DFT results

At the HSE06@PBE level, tetragonal SnSi2Ge3(100) surface (I-4m2, tetragonal) (6.1 Å layer with hydrogen surface passivation) shows an IP of 4.81 eV.
At the SevenNet-0 (machine-learned potential) level, Hf substituting for Nb (site 3 of 3) in TaNb3P4 (Pmm2) (under -1.2% of biaxial strain in the (010) plane ({100} on the underlying tetragonal axes), 1 in 12) shows a substitutional energy of -0.40 eV.